Computed values

| Compound | Space group | Functional | Result |
|---|---|---|---|
| NiCo2Mn3O8 | C2/m | r2SCAN | formation energy from the elements -1.73 eV per atom |
| LiZnAs | P63mc | r2SCAN | B_0 61 GPa |
| Rb2FeCl5 | P4/mmm | r²SCAN+U | E(lowest non-FM order) − E(FM) -106 meV per magnetic atom |
| NiFeVO5 | C2/c | r2SCAN | volumetric mass density 4.31 g/cm³; energy above the lowest-energy combination of other phases 44 meV per atom; cohesive energy (E_coh) 5.44 eV per atom |
| Ta2Fe5Al | I41/amd | r2SCAN | cohesive energy (E_coh) 5.43 eV per atom |
| La3Pt3Bi4 | I-43d | PBE | formation energy from the elements -0.91 eV per atom |
| Tl3AgCr4O14 | C2/c | r²SCAN+rVV10 | volumetric mass density 5.77 g/cm³; energy above the lowest-energy combination of other phases -6 meV per atom; cohesive energy (E_coh) 4.55 eV per atom |
| BaP4 | I-4m2 | r²SCAN+rVV10 | formation energy from the elements -0.60 eV per atom |